First-principles data

formula & theory & result \\
\hline
In0.9375Ga0.0625As/InAs0.0625P0.9375 on GaSb(001) & HSE06+SOC & electron barrier from In$_{0.9375}$Ga$_{0.0625}$As into InAs$_{0.0625}$P$_{0.9375}$ 0.442 eV; hole barrier from In$_{0.9375}$Ga$_{0.0625}$As into InAs$_{0.0625}$P$_{0.9375}$ 0.218 eV; calculated energy gap of In$_{0.9375}$Ga$_{0.0625}$As 0.241 eV; calculated energy gap of InAs$_{0.0625}$P$_{0.9375}$ 0.901 eV \\
InAsSb (Sb content 6.25%)/AlSb on GaSb(001) & HSE06+SOC & electron barrier from InAs$_{0.9375}$Sb$_{0.0625}$ into AlSb 1.39 eV; hole barrier from InAs$_{0.9375}$Sb$_{0.0625}$ into AlSb -0.140 eV; calculated energy gap of InAs$_{0.9375}$Sb$_{0.0625}$ 0.208 eV; calculated energy gap of AlSb 1.46 eV \\
In$_{0.5}$Ga$_{0.5}$As$_{0.9375}$Sb$_{0.0625}$/GaAsSb (Sb content 93.75%) on InP(001) & HSE06+SOC & electron barrier from In$_{0.5}$Ga$_{0.5}$As$_{0.9375}$Sb$_{0.0625}$ into GaAs$_{0.0625}$Sb$_{0.9375}$ 0.822 eV; hole barrier from In$_{0.5}$Ga$_{0.5}$As$_{0.9375}$Sb$_{0.0625}$ into GaAs$_{0.0625}$Sb$_{0.9375}$ -0.697 eV; calculated energy gap of In$_{0.5}$Ga$_{0.5}$As$_{0.9375}$Sb$_{0.0625}$ 0.562 eV; calculated energy gap of GaAs$_{0.0625}$Sb$_{0.9375}$ 0.688 eV \\
GeSn (Sn content 12.5%)/Si on Si$_{0.875}$Sn$_{0.125}$(001) & HSE06+SOC & electron barrier from Ge$_{0.875}$Sn$_{0.125}$ into Si -0.586 eV; hole barrier from Ge$_{0.875}$Sn$_{0.125}$ into Si 0.973 eV; calculated energy gap of Si 0.708 eV \\